First-principles data

NaKInGaF6 (F-43m), +4.5% shear strain between [001] and [110] / HSE06 / lowest zone-center optical phonon frequency (negative if imaginary): 20.39 cm^-1
HfScCu (P4/mmm) / r2SCAN+rVV10 (remark: doubtful: the average over energy may be far from the value at the Fermi level itself, and can even change the other way) / density of electronic states g(E) within roughly 0.2 eV on either side of the Fermi level: 1.379 states/eV per atom
MgLaCu2 (Fm-3m), +3.6% biaxial strain in the (111) plane / r2SCAN-L / density of electronic states g(E) within roughly 0.2 eV on either side of the Fermi level: 0.734 states/eV per atom / mean magnitude of the group velocity on the Fermi surface: 4.013 10⁵ m/s / mean in-plane stress σ∥ (positive = tensile): 2.553 GPa
BaPbSe2 (R-3m) / r²SCAN / lowest zone-center optical phonon frequency (negative if imaginary): 38.47 cm^-1
L12 Pt3Sn (Pm-3m), biaxially strained by +1% in the (001) plane / r²SCAN / density of electronic states g(E) within roughly 0.2 eV on either side of the Fermi level: 0.285 states/eV per atom / mean magnitude of the group velocity on the Fermi surface: 3.278 10⁵ m/s / elastic strain energy: 2.457 meV atom⁻¹ / mean in-plane stress σ∥ (positive = tensile): 2.293 GPa
Mg6La4CuAg (Fmm2) / HSE03 / average volume per atom: 27.0 Å³ per atom
HfTaSi2O7 (C2) / CHGNet 0.3.0 (machine-learned potential) / average volume per atom: 11.9 Å³ per atom
Ba4SeTe3 (Pmmm), external pressure of 6 GPa / PBEsol (remark: without LO-TO splitting) / highest Γ-point phonon frequency: 148 cm^-1